Calculated properties

At the PBE level, a neutral Sc vacancy (14-fold site) in Sc2In (P63/mmc) (36-atom cell, Sc-rich) shows a formation enthalpy of 1.28 eV.

According to PBEsol, a neutral Co-on-Al antisite defect (Co_{Al}) in CoAl (R-3m) (supercell size: 32 atoms, chemical potential limit: Co-rich) has a formation enthalpy of 0.08 eV.

According to PBE, a neutral vacant Te site (Va_{Te}) in paratellurite (TeO2) (supercell size: 24 atoms, chemical potential limit: Te-rich) (remark: doubtful: it includes the strain energy of another functional's geometry) has a formation enthalpy of 5.65 eV.

At the PBE level, a neutral Sn vacancy (site 1 of 2) in PdAuSn8 (C2) (30-atom cell, from the pure elements) shows a formation enthalpy of 0.69 eV.

According to PBE, a neutral As vacancy (next to 4 In) in InGaAs2 (R3m) (32-atom cell, from the pure elements) (remark: doubtful) has a formation enthalpy of 2.10 eV.

According to LDA, a neutral Ti vacancy (site 1 of 4) in Hf3ZrTi4Si8 (Pm) (32-atom cell, from the pure elements) (remark: doubtful: it includes the strain energy of another functional's geometry) has a formation enthalpy of 3.65 eV.

According to MACE-MPA-0 (machine-learned potential), a neutral vacant P site (Va_{P}) in chalcopyrite MgGeP2 (32-atom supercell, referenced to the pure elements) has a formation enthalpy of 1.36 eV.

According to PBE, neutral phosphorus on the lutetium site in xenotime-type LuPO$_4$ (36-atom supercell, referenced to the pure elements) (remark: doubtful: it includes the strain energy of another functional's geometry) has a formation enthalpy of 9.22 eV.

At the PBEsol level, the neutral O self-interstitial (O_{i}) in HfTi2VO8 (P2/m) (24-atom supercell, referenced to the pure elements) shows a formation enthalpy of 1.34 eV.

At the PBEsol level, a neutral K interstitial in KLiTa2O6 (R3) (30-atom cell, from the pure elements) shows a formation enthalpy of -0.27 eV.

At the WC level, a neutral interstitial H atom (H_{i}) in InGa3Al2N6 (P3m1) (36-atom supercell, referenced to the pure elements) (remark: doubtful: it includes the strain energy of another functional's geometry) shows a formation enthalpy of 1.32 eV.

According to PBE, a neutral Sb-on-As antisite defect (Sb_{As}) in Ga3As2Sb (Cm) (30-atom supercell, referenced to the pure elements) has a formation enthalpy of 0.46 eV.

At the PBE level, a neutral vacant Sn site (Va_{Sn}) in SnSi3 (C2) (supercell size: 32 atoms, chemical potential limit: Si-rich) shows a formation enthalpy of 2.28 eV.

At the LDA level, a neutral interstitial H atom (H_{i}) in Hf2Si (I4/mcm) (supercell size: 24 atoms, chemical potential limit: Si-rich) shows a formation enthalpy of -0.92 eV.

According to PET-OMat-S (machine-learned potential), a neutral C interstitial in zinc-blende GeC (F-43m) (54-atom cell, C-rich) has a formation enthalpy of 5.22 eV.

At the PBE level, a neutral Ge vacancy (site 4 of 4) in GeSi2 (Pm) (24-atom cell, Si-rich) shows a formation enthalpy of 3.01 eV.

According to PBEsol, a neutral vacant O site (Va_{O}) (next to 3 Sn) in Sn3SiO8 (Cmmm) (24-atom supercell, referenced to the pure elements) (remark: doubtful: it includes the strain energy of another functional's geometry) has a formation enthalpy of 4.21 eV.

At the r2SCAN level, a neutral interstitial Cu atom (Cu_{i}) in SrCeO3 (P3m1) (-1.5% biaxial strain in the (0001) plane of the ordered structure, 45-atom supercell, referenced to the pure elements) (remark: doubtful: it includes the strain energy of another functional's geometry) shows a formation enthalpy of 2.20 eV.

According to r2SCAN, a neutral vacant O site (Va_{O}) (next to 1 Ga and 2 Sc) in GaScO3 (Cm) (30-atom supercell, referenced to the pure elements) has a formation enthalpy of 5.71 eV.

According to PBE, a neutral vacant N site (Va_{N}) in AgNO3 (R3c) (40-atom supercell, referenced to the pure elements) has a formation enthalpy of 2.24 eV.

At the SevenNet-0 (machine-learned potential) level, a neutral Si vacancy (site 10 of 10) in SnGeSi14 (Cm) (32-atom cell, from the pure elements) shows a formation enthalpy of 1.18 eV.

At the MACE-MPA-0 (machine-learned potential) level, a neutral interstitial O atom (O_{i}) in PdSeS (Pca2_1) (24-atom supercell, referenced to the pure elements) (remark: doubtful: it includes the strain energy of another functional's geometry) shows a formation enthalpy of 0.39 eV.

According to PET-MAD-S 1.6 (machine-learned potential), a neutral Si-on-Nb antisite defect (Si_{Nb}) in NbMoPd2Si2 (Pmn2_1) (24-atom supercell, referenced to the pure elements) has a formation enthalpy of 2.40 eV.

At the r²SCAN+D3(BJ)-ATM level, a neutral vacant P site (Va_{P}) (next to 3 Al and 1 Ga) in GaAl4P5 (Imm2) (30-atom supercell, referenced to the pure elements) (remark: doubtful: it includes the strain energy of another functional's geometry) shows a formation enthalpy of 4.59 eV.

According to PBE+D4, a neutral Al interstitial in Ga2AlNAs2 (Pm) (24-atom cell, from the pure elements) (remark: doubtful: it includes the strain energy of another functional's geometry) has a formation enthalpy of 1.56 eV.

According to PBEsol, a neutral vacant In site (Va_{In}) in Sc2InN3 (C2/m) (36-atom supercell, referenced to the pure elements) has a formation enthalpy of 4.73 eV.

According to PBE, a neutral vacant O site (Va_{O}) in spinel CdIn2O4 (Fd-3m) (28-atom supercell, referenced to the pure elements) has a formation enthalpy of 3.48 eV.

According to r2SCAN, a neutral Ge-on-W antisite defect (Ge_{W}) (next to 3 Ge and 7 Si) in W3GeSi5 (Fmm2) (27-atom supercell, referenced to the pure elements) has a formation enthalpy of 5.31 eV.

At the MACE-MPA-0 (machine-learned potential) level, a neutral interstitial H atom (H_{i}) in HfSnSiGeO8 (I-4m2) (24-atom supercell, referenced to the pure elements) shows a formation enthalpy of -0.06 eV.

At the PET-OMat-S (machine-learned potential) level, a neutral Li interstitial in alpha-quartz SiO2 (P3121) (27-atom cell, Si-rich) shows a formation enthalpy of -0.36 eV.

According to PBE+D3(BJ), a neutral vacant Ga site (Va_{Ga}) (site 3 of 4) in InGa4Sb5 (Cm) (30-atom supercell, referenced to the pure elements) (remark: doubtful: it includes the strain energy of another functional's geometry) has a formation enthalpy of 1.71 eV.

At the r2SCAN level, a neutral Sn vacancy (next to 6 Te) in Sn2GeSeTe2 (P3m1) (24-atom cell, from the pure elements) (remark: doubtful) shows a formation enthalpy of 0.67 eV.